r2SCAN meta-GGA predicts that Hf6Co8Be15 [R3m] has a theoretical density of 8.51 g/cm^3, an energy above the lowest-energy combination of other phases of 52 meV per atom, an atomisation energy per atom of 4.85 eV per atom and a DOS(E_F) of 0.52 per eV per atom. r2SCAN meta-GGA gives rhombohedral Os₄TaTi₅ [R3̄m, #166] a theoretical density of 13.03 g/cm^3, an energy above the lowest-energy combination of other phases of 68 meV per atom, an atomisation energy per atom of 6.97 eV per atom and a DOS(E_F) of 0.57 per eV per atom. r2SCAN+rVV10 predicts that monoclinic C₂FLa₂ [C2/m, #12] has a theoretical density of 6.18 g/cm^3, an energy above the lowest-energy combination of other phases of 8 meV per atom, an atomisation energy per atom of 6.42 eV per atom and a DOS(E_F) of 0.33 per eV per atom. r2SCAN meta-GGA gives monoclinic N₃Y₂Zr [C2/m, #12] a theoretical density of 6.33 g/cm^3, an energy above the lowest-energy combination of other phases of 3 meV per atom, an atomisation energy per atom of 6.69 eV per atom and a DOS(E_F) of 0.18 per eV per atom. r2SCAN meta-GGA predicts that orthorhombic sodium uranate(V) [Pnma, #62] has a theoretical density of 7.29 g/cm^3, an energy above the lowest-energy combination of other phases of -54 meV per atom and an atomisation energy per atom of 6.15 eV per atom. In experiments on it, the density is 7.2 g/cm³ (orthorhombic CaTiO3 type, X-ray density, X-ray powder diffraction). r2SCAN meta-GGA gives rhombohedral GaMg₂O₆Sb [R3, #146] a theoretical density of 5.30 g/cm^3, an energy above the lowest-energy combination of other phases of -1 meV per atom and an atomisation energy per atom of 4.90 eV per atom. r2SCAN meta-GGA gives Mg5Se4S [R-3m] a theoretical density of 3.92 g/cm^3, an energy above the lowest-energy combination of other phases of 17 meV per atom and an atomisation energy per atom of 3.66 eV per atom. r2SCAN+U predicts that orthorhombic LiO₁₀V₄ [Pmn2₁, #31] has a theoretical density of 3.35 g/cm^3 and an energy above the lowest-energy combination of other phases of 23 meV per atom.